Compound & System & Functional & Remark & log₁₀ of the reaction probability per gas-surface collision at 300 °C, without blocking by the layer \\
\hline
the reaction Mo(N(CH3)2)4* → Mo(N(CH3)2)3* + N(CH3)2* on Mo(110) precovered with 11.4 H per nm² & 1.75 nm² cell & harmonic transition-state theory on RPBE//rev-vdW-DF2 & may be too fast, as any rise to the separated fragments isn't counted & -19.3 \\
O-precovered Rh(111) (9.9 × 10¹⁴ O cm⁻²): O2* → 2 O* & surface cell area 1.01 nm² & harmonic transition-state theory on r2SCAN+rVV10//rev-vdW-DF2 & the same calculation in rev-vdW-DF2 missed its lab check on clean surfaces' barriers; the layer rearranges into a higher form than its reference, and a lower one may exist; the search may have missed a lower arrangement of the layer; any barrier to entering the layer is left out; the slab's lower magnetic state isn't used & -7.1 \\
reaction Ru(acac)2(CO)2* → Ru(acac)2(CO)* + CO* on Ru(0001) precovered with 1.9 acac per nm² & 1.59 nm² cell, acac: acetylacetonate & harmonic transition-state theory on rev-vdW-DF2 & this method missed its lab check on clean surfaces' barriers; the saddle has no imaginary mode on a rigid slab; any barrier to entering the layer is left out; may be too fast, as any rise to the separated fragments isn't counted & 0.0 \\
TiBr4* → TiBr3* + Br* on Si-terminated C54-TiSi2(111) with 10.3 Cl/nm² preadsorbed & surface cell area 1.36 nm² & harmonic transition-state theory on r2SCAN+rVV10//rev-vdW-DF2 & the same calculation in rev-vdW-DF2 missed its lab check on clean surfaces' barriers; the layer has a lower arrangement that the search missed; the saddle has no imaginary mode on a rigid slab; the surface itself rearranges; counts from the reactant's rearranged layer; the top may be too high, as its layer is in a higher form than the reactant's; may include a further rebuilding of the surface; may be too fast, as any rise to the separated fragments isn't counted & -10.8 \\